Simulation summary

According to r2SCAN shifted to the HSE06 gap, Nd3WO6(BO3) (No. 173) has a refractive index at 589 nm (E ⊥ c) of 2.04 and an index of refraction for c-polarized light (589 nm) of 2.08. According to r2SCAN+rVV10 shifted to the HSE06 gap, K2NaNpBr6 (P21/c) has an index of refraction at 589 nm along a principal axis tilted 14° from a of 1.72, a n(589 nm) at 47° from c of 1.73 and an index of refraction for b-polarized light (589 nm) of 1.74. At the r2SCAN+rVV10 shifted to the HSE06 gap level, PtSeS (No. 11) shows a n (E ∥ a, λ = 589 nm) of 3.64, an index of refraction for b-polarized light (589 nm) of 5.72 and an index of refraction for c-polarized light (589 nm) of 5.86. According to r2SCAN+rVV10 shifted to the HSE06 gap, C36H28CuN2O2 (No. 2) has a n(589 nm) at 60° from c of 1.60, an index of refraction at 589 nm along a principal axis tilted 34° from a of 2.08 and a RI at 589 nm (vibration direction 28° from b) of 2.22. At the r2SCAN shifted to the HSE06 gap level, Cu6GeWSe8 (No. 186) shows a refractive index at 589 nm (E ⊥ c) of 3.36 and an index of refraction for c-polarized light (589 nm) of 3.38. According to r2SCAN+U shifted to the HSE06 gap, Li2CoF4 (C2/m) has a n(589 nm) at 5° from c of 1.44, an index of refraction for b-polarized light (589 nm) of 1.46 and a 589 nm index of refraction with vibration direction approximately normal to (100) of 1.46. According to r2SCAN shifted to the HSE06 gap, Ba3Ca3Mo2N8 (P212121) has a n (E ∥ a, λ = 589 nm) of 2.49, an index of refraction for b-polarized light (589 nm) of 2.47 and an index of refraction for c-polarized light (589 nm) of 2.50. At the r2SCAN+U shifted to the HSE06 gap level, LiGd2MoO6 (No. 12) shows an index of refraction for b-polarized light (589 nm) of 2.31, a n(589 nm) at 10° from c of 2.31 and an index of refraction at 589 nm along a principal axis tilted 24° from a of 2.41. At the r2SCAN shifted to the HSE06 gap level, AgAuF3 (No. 59) shows a n (E ∥ a, λ = 589 nm) of 2.02, an index of refraction for b-polarized light (589 nm) of 2.21 and an index of refraction for c-polarized light (589 nm) of 14.94. At the r2SCAN+rVV10 shifted to the HSE06 gap level, K3Ce2YSe6 (No. 12) shows a refractive index at 589 nm normal to the ab plane of 2.05, an index of refraction for b-polarized light (589 nm) of 2.17 and a n (E ∥ a, λ = 589 nm) of 2.17. According to r2SCAN+rVV10 shifted to the HSE06 gap, diarsenic trioxide (No. 4) has a n(589 nm) at 24° from c of 1.90, an index of refraction for b-polarized light (589 nm) of 1.99 and an index of refraction at 589 nm along a principal axis tilted 12° from a of 2.04. Measurements on As2O3 (phase not stated) find a refractive index of 1.755 (at 589 nm, cation coordination 3, mean if anisotropic). At the r2SCAN+rVV10 shifted to the HSE06 gap level, C10H7BrN2O2 (No. 2) shows a RI at 589 nm (vibration direction 25° from b) of 1.56, an index of refraction at 589 nm along a principal axis tilted 41° from a of 1.92 and a n(589 nm) at 43° from c of 3.62. According to r2SCAN shifted to the HSE06 gap, TlSmW2O8 (No. 15) has an index of refraction at 589 nm along a principal axis tilted 65° from a of 2.25, a n(589 nm) at 24° from c of 2.27 and an index of refraction for b-polarized light (589 nm) of 2.32. At the r2SCAN shifted to the HSE06 gap level, CsCF5 (No. 38) shows a n (E ∥ a, λ = 589 nm) of 1.39, an index of refraction for b-polarized light (589 nm) of 1.40 and an index of refraction for c-polarized light (589 nm) of 1.40. At the r2SCAN+rVV10 shifted to the HSE06 gap level, RbScGeTe3 (P21/m) shows an index of refraction at 589 nm along a principal axis tilted 33° from a of 3.09, an index of refraction for b-polarized light (589 nm) of 3.60 and a n(589 nm) at 55° from c of 3.65. According to r2SCAN+rVV10 shifted to the HSE06 gap, K2PdP2S6 (Pnma) has a n (E ∥ a, λ = 589 nm) of 2.26, an index of refraction for b-polarized light (589 nm) of 2.46 and an index of refraction for c-polarized light (589 nm) of 2.55.